First-principles data

ZrCo2P2 in P-3m1, (11-20)-oriented surface, 5.4 Å thick film by MS-PBEl => density of states within about 0.2 eV of the Fermi level 0.855 states/eV per atom
V7Co in I4/mmm, (100)-oriented surface, 8.2 Å thick film by HSE12s => density of states within about 0.2 eV of the Fermi level 0.749 states/eV per atom
YCr6Ge6 in P6/mmm, (10-11)-oriented surface, 3.9 Å thick film by hybrid DFT (HSE06) => density of states within about 0.2 eV of the Fermi level 0.274 states/eV per atom
La2Pd2In in P4/mbm, (100)-oriented surface, 7.8 Å thick film by r²SCAN+SOC (remark: doubtful) => density of states within about 0.2 eV of the Fermi level 0.667 states/eV per atom
Ag7Cu2 in P-1, (100)-oriented surface, 4.8 Å thick film by DFT (PBEsol) (remark: doubtful: a label or description may not fit the structure that was computed) => density of states within about 0.2 eV of the Fermi level 0.332 states/eV per atom
YZrBi in P4/nmm by N12 => density of states within about 0.2 eV of the Fermi level 0.910 states/eV per atom
V2WRh in P4/mmm by r²SCAN+SOC => density of states within about 0.2 eV of the Fermi level 1.075 states/eV per atom
Zr3NbAl2C2 in P3m1 by DFT (PBEsol) => density of states within about 0.2 eV of the Fermi level 0.378 states/eV per atom, shear modulus (Hill average) 99.63 GPa, Young's modulus (Hill average) 242.8 GPa, elastic constant C11 276.5 GPa, elastic constant C12 70.82 GPa, elastic constant C13 88.98 GPa